Computed values

Compound  Case  Functional  Remark  Result
free-standing (100) slab of cubic (Fm-3m) ZrO2 with 5 cation layers  clean slab with symmetry constraints  r2SCAN+rVV10  not checked against measurements; keeps its phase only while its symmetry is held  surface energy per unit area (mean of both faces) 2.03 J/m²; energy above the bulk monoclinic (P21/c) polymorph 791.9 meV per cation; excess energy over the most stable geometry identified for the same slab 202 meV per cation; abs(E_vac(top face) − E_vac(bottom face)) 0.00 eV
amorphous form of In2O3  O atom (neighbours In at 2.01 Å (which has 5 O), In at 2.06 Å (5 O), In at 2.12 Å (6 O); 2.94 Å from the defect) at an O vacancy (charge +2; the missing O was bonded to 4 In; nearest metals In at 2.5 Å, In at 2.6 Å, In at 2.6 Å, In at 2.8 Å and In at 3.3 Å), spectral broadening 1 eV, measured ZnO peak used as the energy calibration standard  LAK with a full core hole on r2SCAN geometries  not checked against measurements; a learned potential made the glass  O K-edge absorption intensity at the top of peak 1 of 4 (as a cross section) 1.06 Mb; O K-edge XANES peak height (absolute cross section, 2nd of 4 peaks) 0.65 Mb; O K-edge NEXAFS cross section at the 3rd of 4 maxima 0.52 Mb; σ_abs at the 4th of 4 O K-edge maxima 0.46 Mb
amorphous phase of In-Ga-Zn-O with 1:3:2 cation stoichiometry  Ga atom (bonded to 4 O at 1.83 to 1.91 Å), defect-free, melt-quenched sample 7  LAK on r2SCAN geometries  such values missed their lab check; a learned potential made the glass  nuclear quadrupole coupling constant C_Q of ⁷¹Ga -13.7 MHz
amorphous InGaZnO4 of low density (5.53 g/cm³)  O atom (neighbours In at 2.05 Å (which has 4 O), In at 2.21 Å (5 O), In at 2.22 Å (5 O); 3.24 Å from the defect) at an O vacancy (charge +1; the missing O was bonded to 1 In, 1 Ga and 1 Zn; nearest metals Ga at 1.9 Å, In at 2.1 Å, Zn at 2.7 Å, Zn at 2.8 Å and Zn at 3.4 Å)  r²SCAN  not checked against measurements; a learned potential made the glass; it may ionize in a larger cell; this form is never the stable one in HSE06  ¹⁷O a_iso -37.4 MHz; oxygen-17 principal hyperfine parameter A of smallest magnitude -26.8 MHz; ¹⁷O hyperfine coupling A_yy (intermediate-magnitude principal value) -27.2 MHz; ¹⁷O HFC tensor principal value of greatest magnitude -58.1 MHz